* low-density amorphous InGaZnO$_{4}$ (5.24 g/cm³), O atom (bonded to 2 In and 1 Ga; 2.99 Å from the defect) at an O vacancy holding one H (charge -1; as H on metal; the missing O was bonded to 2 In and 1 Ga; nearest metals Ga at 1.8 Å, In at 2.2 Å, In at 2.5 Å, Ga at 3.2 Å and In at 3.5 Å): HSE06 on r2SCAN geometries (remark: such values missed their lab check; a learned potential made the glass; metals trap two of the electrons, and in HSE06 such forms are almost never as stable as charge +1; includes a lasting rearrangement of the glass) quadrupole coupling C_Q of ¹⁷O 5.54 MHz